DFT results

a 2-atom Ru cluster on β-Si3N4(10-10) with 4.5 NH2 and 4.5 NH per nm² (lowest flat-lying form) was studied in r2SCAN+rVV10 (remark: a lower flat form between the capping groups may have been missed), where its r_min(Ru-Ru) within the cluster equals 2.16 Å, its closest contact with a surface N atom equals 2.13 Å, its overall charge state of the cluster from Bader charge analysis equals -0.13 e, its net Hirshfeld spin moment of the cluster equals 3.9 Bohr magnetons and its adhesion energy relative to the free cluster frozen in its supported geometry (positive = bound) equals 2.35 eV.
Ru_4 adsorbed on pristine rutile TiO2(110) (most stable structure that is 3D or stands on the surface) was studied in r2SCAN+rVV10 (remark: depends on the slab's thickness), where its r_min(Ru-Ru) within the cluster equals 2.35 Å, its closest contact with a surface O atom equals 2.04 Å, its overall charge state of the cluster from Bader charge analysis equals 1.02 e, its net Hirshfeld spin moment of the cluster equals 2.0 Bohr magnetons and its adhesion energy relative to the free cluster frozen in its supported geometry (positive = bound) equals 6.13 eV.
Ru_6/TiN(111)-Ti (clean surface, Ti-terminated) (most stable structure that is 3D or stands on the surface) was studied in DFT-PBEsol (remark: the slab's magnetism may be an artefact; the heaped form may be barely stable, or a saddle), where its r_min(Ru-Ru) within the cluster equals 2.25 Å, its closest contact with a surface Ti atom equals 2.41 Å, its overall charge state of the cluster from Bader charge analysis equals -2.73 e, its net Hirshfeld spin moment of the cluster equals 1.6 Bohr magnetons and its adhesion energy relative to the free cluster frozen in its supported geometry (positive = bound) equals 14.63 eV.
Ru6 cluster adsorbed on clean RuO2(110) (lowest-energy 2D structure, lying flat) was studied in DFT-PBEsol (remark: the slab's magnetism may be an artefact), where its r_min(Ru-Ru) within the cluster equals 2.28 Å, its closest contact with a surface O atom equals 1.93 Å, its overall charge state of the cluster from Bader charge analysis equals 2.71 e, its net Hirshfeld spin moment of the cluster equals 0.0 Bohr magnetons and its adhesion energy relative to the free cluster frozen in its supported geometry (positive = bound) equals 15.05 eV.
Within r2SCAN+rVV10, a 4-atom Ru cluster on bare wurtzite ZnO(10-10) (lowest flat-lying form) (remark: its magnetic state differs between methods) is found to have a r_min(Ru-Ru) within the cluster of 2.22 Å, a closest contact with a surface O atom of 2.16 Å, an overall charge state of the cluster from Bader charge analysis of 0.84 e, a net Hirshfeld spin moment of the cluster of 6.8 Bohr magnetons and an adhesion energy relative to the free cluster frozen in its supported geometry (positive = bound) of 5.73 eV.
Ru3 cluster adsorbed on clean RuAl(110) (most stable structure that is 3D or stands on the surface) was studied in DFT-PBEsol, where its r_min(Ru-Ru) within the cluster equals 2.27 Å, its closest contact with a surface Al atom equals 2.41 Å, its overall charge state of the cluster from Bader charge analysis equals -0.68 e, its net Hirshfeld spin moment of the cluster equals 1.1 Bohr magnetons and its adhesion energy relative to the free cluster frozen in its supported geometry (positive = bound) equals 8.85 eV.
Within r2SCAN+rVV10, Ru6 cluster adsorbed on clean ZrN(100) (most stable structure that is 3D or stands on the surface) is found to have a r_min(Ru-Ru) within the cluster of 2.47 Å, a closest contact with a surface N atom of 2.01 Å, an overall charge state of the cluster from Bader charge analysis of -2.19 e, a net Hirshfeld spin moment of the cluster of 3.8 Bohr magnetons and an adhesion energy relative to the free cluster frozen in its supported geometry (positive = bound) of 16.26 eV.
Ru_4 supported on hydroxylated α-Al2O3 (0001) with 15.3 bridging OH/nm² (most stable structure that is 3D or stands on the surface) was studied in r2SCAN+rVV10, where its r_min(Ru-Ru) within the cluster equals 2.23 Å, its closest contact with a surface O atom equals 2.22 Å, its overall charge state of the cluster from Bader charge analysis equals -0.02 e, its net Hirshfeld spin moment of the cluster equals 0.1 Bohr magnetons and its adhesion energy relative to the free cluster frozen in its supported geometry (positive = bound) equals 2.21 eV.